DFT results

formula, symmetry, case, method, calculated band gap Eg [eV]
NbVW, P-3m1, -, hybrid DFT (HSE06), 0.00
Hf2CuB2, Cmmm, -, hybrid DFT (HSE06), 0.00
ScAlO3, Pmc21, cell parameters taken from YAlO3, hybrid DFT (HSE06), 5.27
TbFCl2, C2/c, -, hybrid DFT (HSE06), 5.62